r²SCAN+rVV10 predicts that the 119Sn Mössbauer parameters of cubic Na6SnCl8 (Fm-3m) has a Sn IS vs. CaSnO3 or SnO2 of 4.40 mm/s and a quadrupole splitting (QS) at the Sn site of 0.00 mm/s.